hybrid DFT (HSE06) gives LaScSe2O2 in No. 41 (remark: doubtful: the cell and its end members may not have kept one structure) an energy of mixing from ScSeO and LaSeO in the Cmce structure of 50.52 meV/atom.